At the DFT (PBEsol) level, a (100)-oriented SnHfO4 surface (space group P-421m) (t_film = 9.7 Å) (remark: doubtful: it includes the strain energy of another functional's geometry) shows a surface energy per unit area of 1.37 J/m^2. At the PBE+D4 level, the (11-20) surface of In4GaAs5 (space group R3m) (8.5 Å film) (remark: doubtful: it includes the strain energy of another functional's geometry) shows a surface energy per unit area of 0.64 J/m^2. According to r2SCAN meta-GGA, a (10-10)-oriented ReNbSi surface (space group P-62m) (t_film = 5.9 Å) (remark: doubtful: it includes the strain energy of another functional's geometry) has a surface energy per unit area of 2.85 J/m^2. At the optB88-vdW level, a (11-20)-oriented ZrHfN2 surface (space group P-6m2) (t_film = 7.9 Å) (remark: doubtful: it includes the strain energy of another functional's geometry) shows a surface energy per unit area of 2.80 J/m^2. According to MACE-MPA-0 (machine-learned potential), the (100) surface of Co3Cu (space group I4/mmm) (7.0 Å film) has a surface energy per unit area of 2.12 J/m^2. According to DFT (PBE), a (110)-oriented AlGaP2 surface (space group I-42d) (t_film = 9.6 Å) has a surface energy per unit area of 0.83 J/m^2. According to EAM (force field), a (001)-oriented CuAl surface (space group C2/m) (t_film = 13.0 Å) has a surface energy per unit area of 1.52 J/m^2. According to MACE-MPA-0 (machine-learned potential), a (110)-oriented NiPtFe2 surface (space group Pmmm) (t_film = 4.2 Å) has a surface energy per unit area of 1.73 J/m^2. At the DFT (PBE) level, a (100)-oriented Zr2CaBaO6 surface (space group Imm2) (t_film = 8.9 Å) shows a surface energy per unit area of 1.04 J/m^2. At the r2SCAN meta-GGA level, the (10-10) surface of MoN (space group P63/mmc) (7.4 Å film) (remark: doubtful: it includes the strain energy of another functional's geometry) shows a surface energy per unit area of 2.29 J/m^2. According to revPBE, a (010)-oriented ZrHfO4 surface (space group Pmmn) (t_film = 7.1 Å) (remark: doubtful: it includes the strain energy of another functional's geometry) has a surface energy per unit area of 0.74 J/m^2. According to RPBE, a (010)-oriented W2Nb surface (space group Cmmm) (t_film = 9.1 Å) (remark: doubtful: it includes the strain energy of another functional's geometry) has a surface energy per unit area of 2.70 J/m^2. According to DFT (PBEsol), the (10-10) surface of C14 Mg2Y (space group P63/mmc) (15.6 Å film) has a surface energy per unit area of 0.96 J/m^2. According to SevenNet-0 (machine-learned potential), a (010)-oriented NiFe4 surface (space group Fmmm) (t_film = 8.0 Å) has a surface energy per unit area of 1.46 J/m^2. At the WC level, a (110)-oriented TiHf2C2O surface (space group I4/mmm) (t_film = 4.5 Å) (remark: doubtful: it includes the strain energy of another functional's geometry) shows a surface energy per unit area of 1.80 J/m^2. At the SevenNet-l3i5 (machine-learned potential) level, the (001) surface of beta-TaNO (space group P21/c) (10.1 Å film) shows a surface energy per unit area of 1.52 J/m^2. At the revPBE level, the (100) surface of IrCoGeSi (space group P21) (18.8 Å film) (remark: doubtful: it includes the strain energy of another functional's geometry) shows a surface energy per unit area of 1.15 J/m^2. According to DFT (PBEsol), a (0001)-oriented ilmenite SnZnO3 surface (t_film = 14.3 Å) (remark: doubtful: it includes the strain energy of another functional's geometry) has a surface energy per unit area of 0.49 J/m^2. At the r2SCAN meta-GGA level, the (0001) surface of covellite CuS (space group P63/mmc) (22.0 Å film) (remark: doubtful: it includes the strain energy of another functional's geometry) shows a surface energy per unit area of 0.69 J/m^2. At the DFT (PBEsol) level, the (100) surface of Al5P4As (space group I-4) (17.4 Å film) shows a surface energy per unit area of 1.52 J/m^2. According to DFT (PBE), a (11-20)-oriented CdPbSeTe surface (space group R3m) (t_film = 6.4 Å) (remark: doubtful: it includes the strain energy of another functional's geometry) has a surface energy per unit area of 0.17 J/m^2. According to PBE+D3, a (100)-oriented Al3Ga2P2As3 surface (space group Imm2) (t_film = 7.9 Å) (remark: doubtful: it includes the strain energy of another functional's geometry) has a surface energy per unit area of 0.94 J/m^2. According to BLYP, a (0001)-oriented A-type Y2O3 surface (t_film = 17.3 Å) has a surface energy per unit area of 0.64 J/m^2. As measured, Y2O3 (cubic, Ia-3) has a mean surface energy of 1.66 J/m² (surface enthalpy). At the DFT (PBEsol) level, a (010)-oriented Pd2SiGe surface (space group Pmc21) (t_film = 6.2 Å) shows a surface energy per unit area of 1.76 J/m^2.